Relaxed structures from a DFT study of an O vacancy near the interface of SiO2 on GaN(1-100)

They can include metastable forms and reference structures, such as a clean host or a free molecule. Learned potentials proposed many of the starting structures, and made any amorphous part.

A periodic cell (Ga160H8N160O139Si70), relaxed in HSE06:
537
Lattice="12.7344 10.3688 0 -12.7344 10.3688 0 -0.7418 0.9081 25.2844" pbc="T T T"
N -1.839 4.703 0.425
N -1.842 15.071 0.423
Ga -1.828 2.727 0.6
N 4.572 4.839 0.636
Ga 1.392 8.047 0.612
N -11.274 10.037 0.605
N 1.463 10.038 0.611
Ga -1.831 13.099 0.603
N 4.576 15.203 0.642
Ga 1.393 18.415 0.603
Ga 1.404 2.795 0.694
N -5.019 4.61 0.706
N 1.395 4.748 0.678
Ga -1.802 7.937 0.659
Ga -4.998 8.018 0.702
Ga 7.737 8.017 0.703
N -1.883 9.892 0.652
N 10.85 9.887 0.658
Ga 1.404 13.165 0.697
N -5.023 14.978 0.704
N 1.396 15.117 0.678
Ga -1.803 18.302 0.659
Ga -8.184 8.052 0.804
Ga 4.55 8.058 0.814
N -8.115 10.009 0.832
N 4.621 10.013 0.837
Ga -8.143 13.249 0.809
Ga 4.594 13.246 0.813
N -5.039 9.988 0.911
N 7.697 9.987 0.912
Ga -5.005 13.065 0.947
Ga 7.732 13.065 0.948
Ga -0.215 0.238 1.502
Ga -0.252 5.425 1.478
Ga -0.216 10.609 1.503
Ga -3.398 15.731 1.548
Ga -0.252 15.793 1.475
N -0.223 2.188 1.58
Ga -3.395 5.364 1.55
Ga 2.967 5.481 1.601
N -3.392 7.313 1.63
N -0.185 7.378 1.594
N -0.224 12.558 1.58
Ga 2.968 15.849 1.6
N -3.392 17.679 1.631
N -0.183 17.746 1.59
Ga -6.562 5.425 1.658
Ga 6.169 5.425 1.657
N -6.577 7.368 1.69
N 2.918 7.423 1.678
N 6.159 7.369 1.692
Ga -9.75 10.65 1.694
Ga -3.389 10.581 1.727
Ga 9.346 10.581 1.729
Ga 2.986 10.651 1.699
N -3.333 12.525 1.73
N 9.405 12.525 1.729
N -9.753 12.601 1.689
N 2.982 12.601 1.692
N 2.918 17.791 1.673
Ga -6.59 10.635 1.84
Ga 6.147 10.636 1.843
N -6.624 12.574 1.837
N 6.114 12.575 1.84
Ga -0.224 2.823 3.42
N -3.386 4.775 3.422
N -0.23 4.786 3.354
N 2.971 4.81 3.439
Ga -0.203 8.007 3.429
N -0.207 9.972 3.38
Ga -0.225 13.192 3.42
N -3.387 15.143 3.421
N -0.23 15.156 3.353
N 2.972 15.179 3.439
Ga -0.202 18.376 3.426
N -0.207 20.34 3.379
Ga -3.362 2.822 3.524
Ga 2.966 2.853 3.507
Ga -9.793 8.024 3.502
Ga -6.577 7.999 3.526
Ga -3.384 7.971 3.469
Ga 2.94 8.025 3.507
Ga 6.158 7.999 3.528
Ga 9.351 7.97 3.469
N -3.384 9.929 3.528
N 9.351 9.928 3.53
N -9.77 9.982 3.502
N 2.965 9.982 3.505
Ga -3.364 13.19 3.524
Ga 2.967 13.223 3.509
N -6.582 15.17 3.497
N 6.154 15.17 3.499
N -6.587 9.948 3.613
N 6.149 9.948 3.615
Ga -6.586 13.22 3.611
Ga 6.15 13.221 3.613
Ga -1.789 5.419 4.35
Ga 1.351 5.428 4.343
Ga -1.79 15.788 4.347
Ga 1.352 15.798 4.342
N -1.773 2.18 4.413
N 1.356 2.205 4.382
Ga -4.965 5.422 4.394
Ga 4.547 5.442 4.404
N -8.196 7.388 4.426
N -4.972 7.366 4.422
N -1.778 7.369 4.391
N 1.355 7.38 4.416
N 4.539 7.387 4.427
N 7.763 7.365 4.423
Ga -11.382 10.618 4.374
Ga -1.773 10.591 4.383
Ga 1.352 10.618 4.375
Ga 10.963 10.591 4.384
N -1.774 12.549 4.412
N -4.961 12.556 4.449
N 1.356 12.575 4.382
Ga -4.966 15.79 4.392
Ga 4.548 15.811 4.404
N -1.777 17.738 4.389
N 1.356 17.749 4.413
Ga -8.196 10.615 4.46
Ga -4.965 10.596 4.455
Ga 4.54 10.616 4.462
Ga 7.77 10.596 4.457
N -8.198 12.571 4.46
N 4.538 12.571 4.461
N 7.776 12.556 4.451
Ga -1.793 2.828 6.239
Ga 1.362 2.835 6.22
N -4.972 4.785 6.234
N -1.797 4.785 6.202
N 1.363 4.791 6.194
N 4.558 4.795 6.241
Ga -1.78 8.007 6.234
N -11.367 9.973 6.214
N -1.784 9.962 6.224
N 1.367 9.973 6.215
N 10.951 9.962 6.225
Ga -1.794 13.197 6.237
Ga 1.363 13.204 6.22
N -4.973 15.153 6.233
N -1.798 15.154 6.199
N 1.364 15.16 6.192
N 4.56 15.164 6.241
Ga -1.779 18.376 6.233
Ga 1.37 18.386 6.25
Ga -8.189 8.017 6.268
Ga -4.977 8.009 6.259
Ga 1.369 8.017 6.252
Ga 4.545 8.017 6.268
Ga 7.758 8.009 6.259
N -8.19 9.967 6.275
N -4.976 9.961 6.277
N 4.545 9.967 6.276
N 7.76 9.961 6.279
Ga -8.183 13.21 6.276
Ga -4.968 13.199 6.272
Ga 4.553 13.21 6.276
Ga 7.768 13.199 6.273
Ga -0.217 5.425 7.148
Ga 2.95 5.431 7.139
N -9.786 12.564 7.148
N 2.95 12.564 7.146
Ga -0.217 15.794 7.145
Ga 2.951 15.801 7.137
N -0.215 2.191 7.157
Ga -3.377 5.42 7.155
N -6.587 7.377 7.167
N -3.37 7.372 7.156
N -0.201 7.378 7.203
N 2.951 7.384 7.201
N 6.148 7.377 7.166
Ga -9.788 10.608 7.163
Ga -6.585 10.606 7.162
Ga -3.371 10.603 7.158
Ga -0.207 10.604 7.158
Ga 2.947 10.608 7.163
Ga 6.151 10.606 7.162
Ga 9.364 10.603 7.159
N -6.573 12.564 7.164
N -3.378 12.56 7.182
N -0.215 12.56 7.155
N 6.163 12.564 7.165
N 9.358 12.56 7.184
Ga -6.57 15.795 7.151
Ga -3.378 15.789 7.152
Ga 6.166 15.795 7.152
N -3.369 17.741 7.156
N -0.2 17.747 7.202
N 2.951 17.753 7.201
Ga -0.207 20.972 7.158
Ga -0.224 2.834 8.982
N -3.38 4.783 8.998
N -0.221 4.791 8.99
N 2.953 4.793 8.971
Ga -6.592 8.014 9.006
Ga -3.364 8.014 8.987
Ga 6.142 8.014 9.004
N -9.781 9.969 8.991
N -6.59 9.964 8.983
N -3.381 9.97 8.989
N -0.206 9.963 8.989
N 2.955 9.969 8.99
N 6.145 9.964 8.983
N 9.353 9.971 8.99
Ga -9.776 13.203 8.97
Ga -6.57 13.207 8.992
Ga -3.391 13.201 9.019
Ga -0.223 13.203 8.979
Ga 2.961 13.204 8.968
Ga 6.167 13.208 8.992
Ga 9.345 13.201 9.023
N -6.564 15.161 8.99
N -3.381 15.152 8.994
N -0.22 15.16 8.987
N 2.956 15.162 8.969
N 6.173 15.162 8.992
Ga -3.365 18.383 8.986
N -0.206 20.332 8.99
Ga -0.182 8.014 9.055
Ga 2.955 8.023 9.056
Ga -0.181 18.383 9.054
Ga 2.955 18.392 9.056
N -1.799 2.199 9.943
N 1.367 2.176 9.864
Ga -4.963 5.405 9.937
Ga 4.558 5.439 9.873
Ga 1.369 5.452 9.907
N -4.97 7.358 9.86
N -1.783 7.365 9.948
N 7.763 7.358 9.858
Ga -11.357 10.579 9.936
Ga -8.185 10.591 9.905
Ga -4.997 10.622 9.871
Ga -1.788 10.607 9.908
Ga 1.378 10.579 9.934
Ga 4.551 10.592 9.905
Ga 7.737 10.623 9.873
Ga 10.946 10.607 9.909
N 1.37 12.545 9.857
N -8.17 12.553 9.864
N -4.994 12.579 9.948
N -1.8 12.567 9.937
N 4.568 12.553 9.864
Ga -4.966 15.773 9.933
Ga -1.804 15.78 9.944
Ga 1.371 15.822 9.903
Ga 4.559 15.807 9.872
N -1.783 17.734 9.947
Ga -1.804 5.41 9.951
N -8.185 7.389 9.978
N 4.549 7.389 9.975
N 7.742 12.58 9.951
N 1.399 7.397 10.075
N 1.399 17.766 10.076
Ga 1.373 2.868 11.641
Ga -4.961 8.033 11.645
Ga 7.766 8.034 11.643
Ga 1.38 13.236 11.634
N 1.36 4.83 11.716
N 4.561 4.801 11.675
N -8.204 9.956 11.724
N -5.013 9.977 11.668
N -1.785 9.953 11.723
N 4.534 9.958 11.722
N 7.718 9.978 11.67
N 10.947 9.952 11.724
Ga -8.182 13.213 11.663
Ga 4.558 13.213 11.663
N 1.364 15.199 11.71
N 4.565 15.17 11.673
Ga -1.792 2.845 11.78
N -4.942 4.776 11.8
N -1.826 4.793 11.803
Ga -8.161 8.022 11.843
Ga -1.778 8.004 11.77
Ga 4.572 8.023 11.84
N -11.351 9.93 11.758
N 1.385 9.93 11.755
Ga -5.02 13.201 11.81
Ga -1.791 13.215 11.773
Ga 7.717 13.202 11.813
N -4.947 15.143 11.793
N -1.826 15.163 11.794
Ga -1.781 18.374 11.767
Ga 1.409 8.01 12.009
Ga 1.409 18.379 12.011
N -9.785 12.594 12.515
N 2.955 12.592 12.511
N -0.167 2.141 12.623
Ga 2.984 5.411 12.65
N -6.485 7.333 12.607
N 6.245 7.329 12.606
N -3.414 7.422 12.648
Ga -3.41 10.581 12.586
Ga 9.322 10.579 12.588
N -3.395 12.515 12.634
N -0.161 12.512 12.607
N 9.339 12.512 12.64
Ga -6.589 15.741 12.649
Ga 6.148 15.747 12.646
Ga 2.986 15.775 12.648
N -3.418 17.793 12.641
Ga -0.213 5.368 12.748
Ga -6.601 10.543 12.659
Ga -0.2 10.541 12.693
Ga 6.133 10.544 12.664
Ga -9.774 10.614 12.714
Ga 2.962 10.611 12.71
N -6.643 12.505 12.716
N 6.096 12.51 12.725
Ga -0.213 15.737 12.739
Ga -0.203 20.908 12.695
Ga -3.386 5.442 12.816
Ga -3.389 15.813 12.797
N -0.248 7.322 12.895
N -0.248 17.69 12.896
N 3.097 7.372 13.089
N 3.1 17.732 13.099
H -3.365 12.784 13.617
H 9.365 12.781 13.623
O 2.896 4.445 14.148
O 2.894 14.807 14.145
O -0.177 4.339 14.249
O -6.642 9.536 14.181
O 6.087 9.53 14.181
O -3.577 9.776 14.182
O 9.148 9.771 14.182
H -9.849 10.279 14.195
H 2.889 10.28 14.193
Si 0.051 13.133 14.232
Si -9.835 13.231 14.156
Si 2.903 13.223 14.154
O -0.166 14.712 14.238
O -6.741 14.764 14.174
O 5.986 14.783 14.176
Si -3.527 18.548 14.248
Si 0.045 2.76 14.251
Si -6.362 7.968 14.252
Si 6.36 7.96 14.251
Si -3.517 8.184 14.252
O -0.217 9.605 14.265
Si -6.978 13.196 14.323
Si 5.76 13.214 14.328
O -0.225 19.971 14.265
Si -0.584 8.068 14.506
Si -0.592 18.436 14.503
O -3.232 5.051 14.596
O -3.233 15.437 14.575
O 1.517 2.303 14.782
O -8.461 12.715 14.811
O 1.517 12.662 14.77
O 4.28 12.716 14.812
O -7.526 7.086 14.943
O 5.19 7.076 14.935
Si 3.615 7.486 14.877
O -4.905 7.604 14.884
O 7.819 7.597 14.88
O -2.128 7.766 14.937
Si 3.629 17.843 14.88
O -2.137 18.132 14.93
O -1.054 1.937 15.096
O -1.071 12.319 15.056
O -6.079 12.501 15.436
O 6.679 12.56 15.446
O 0.172 7.333 15.716
O -9.075 8.906 15.68
O 3.678 8.916 15.683
O 0.149 17.717 15.735
O 2.785 6.471 15.807
O 2.856 16.799 15.833
Si -3.365 15.107 16.139
Si -3.321 4.745 16.171
O -4.823 14.504 16.428
O -4.78 4.165 16.519
Si -1.329 2.322 16.636
O -2.291 3.585 16.625
Si -1.333 12.72 16.593
O -2.321 13.962 16.596
Si -5.426 13.074 16.79
Si 7.305 13.108 16.823
O -4.408 11.88 17.079
O 8.278 11.876 17.12
O 0.074 2.72 17.325
O -3.061 5.919 17.252
Si 0.295 7.479 17.344
Si -8.862 9.15 17.284
Si 3.846 9.158 17.292
O 0.066 13.155 17.257
O -3.174 16.259 17.251
Si 2.485 6.536 17.424
O -1.898 11.459 17.42
Si 0.088 17.908 17.355
O 10.792 11.441 17.451
Si 2.781 16.76 17.462
O 0.414 9.091 17.571
O 0.402 19.477 17.563
O -9.965 10.275 17.669
O 2.767 10.313 17.652
O 1.236 16.909 17.907
O -9.12 7.69 17.954
O 3.473 7.722 17.96
O -7.465 9.617 17.979
O 5.244 9.574 18.018
O -6.333 13.332 18.078
O 6.351 13.362 18.083
O 2.966 5.178 18.162
O -0.983 7.021 18.232
Si -3.328 11.492 18.171
Si 9.359 11.464 18.203
O 3.41 15.446 18.152
O -1.259 17.62 18.17
Si -11.319 9.933 18.491
Si 1.41 9.975 18.472
Si -2.479 6.519 18.632
Si -2.637 16.912 18.62
O 9.018 10.04 18.8
O -3.666 10.072 18.766
Si 0.435 12.873 18.802
Si 0.403 2.428 18.88
O 0.737 11.311 19.02
O -3.591 7.588 19.119
O -12.01 11.24 19.088
O -3.797 17.902 19.136
O -8.541 13.374 19.244
O 1.687 13.761 19.152
O 1.637 3.292 19.332
O -3.305 12.635 19.317
O 9.369 12.607 19.349
Si 3.123 14.383 19.348
Si 3.006 4.076 19.351
O 4.2 13.198 19.388
Si 5.778 12.94 19.521
Si -7.002 12.981 19.489
Si -7.104 9.856 19.568
Si 5.617 9.85 19.597
O 1.818 9.026 19.695
O -0.774 13.334 19.748
O 1.844 19.319 19.672
O -0.833 2.907 19.776
Si -4.121 8.942 19.8
Si 8.545 8.917 19.841
O -6.793 11.421 19.81
O 6.058 11.387 19.799
O -2.322 15.984 19.933
O -2.281 5.577 19.957
O -5.748 9.021 19.962
O 6.93 8.989 20.045
Si -2.125 12.79 20.419
Si -2.189 2.389 20.452
O -8.403 9.523 20.502
O 4.301 9.603 20.531
O -6.364 13.794 20.745
O 3.107 4.727 20.813
Si -9.809 8.763 20.837
Si 2.911 8.81 20.846
O 6.425 13.778 20.756
O 3.128 15.044 20.811
O 3.326 7.274 20.929
O -1.82 11.314 20.962
O 10.845 11.281 20.989
O 3.315 17.594 20.958
O -4.57 5.358 21.155
O 5.474 5.833 21.227
O 9.411 9.097 21.216
O -3.315 9.162 21.202
O -4.58 15.696 21.165
O 5.478 16.171 21.234
Si -2.975 5.083 21.338
Si -2.979 15.46 21.326
O -2.683 3.497 21.508
Si 3.88 5.918 21.534
O -2.636 13.883 21.482
Si -6.055 15.161 21.547
Si 6.704 15.156 21.549
Si 3.883 16.239 21.546
O -0.679 9.011 21.78
Si -2.016 9.947 21.792
O -0.68 19.369 21.779
Si -2.037 20.273 21.81
O -10.672 9.183 22.128
O 2.057 9.177 22.155
O -2.392 5.763 22.722
O -2.396 16.139 22.711
Si 0.577 9.308 22.799
Si 0.586 19.676 22.784
O 3.485 5.811 23.111
O -12.422 10.89 23.117
O 0.311 10.89 23.129
O 3.493 16.135 23.125
O 6.727 15.05 23.172
O -6.045 15.053 23.17
O -2.21 10.441 23.31
O 10.52 10.405 23.33
O -4.525 11.044 23.839
O 8.211 11.046 23.838
O -7.309 11.075 23.898
O 5.426 11.073 23.901
O -10.108 11.265 23.856
O 2.628 11.267 23.861
O -4.461 6.615 23.965
O -4.466 16.97 23.958
Si -2.856 6.467 24.116
O -7.103 6.809 24.138
O 5.63 6.823 24.144
Si -2.861 16.831 24.111
O 0.562 18.816 24.146
O 0.548 8.444 24.157
Si -5.828 5.854 24.261
Si -2.993 11.409 24.295
Si 9.744 11.398 24.3
Si -11.641 11.664 24.268
Si 1.096 11.666 24.275
Si -5.838 16.222 24.259
O -2.639 2.59 24.378
O 0.788 2.856 24.376
Si 4.04 6.628 24.378
O -2.29 7.923 24.382
O -2.651 12.971 24.377
O 0.79 13.226 24.379
Si 4.042 16.978 24.377
O -2.294 18.285 24.383
O -9.255 8.087 24.526
O 3.479 8.104 24.533
H -5.704 8.733 24.472
H 7.042 8.733 24.473
Si -8.706 11.672 24.51
Si 4.031 11.672 24.514
Si -5.877 11.539 24.554
Si 6.859 11.539 24.555
O -8.661 13.264 24.554
O 4.078 13.264 24.558
O -5.786 13.111 24.668
O 6.948 13.11 24.671
H 0.685 5.99 24.997
H 0.687 16.357 24.996
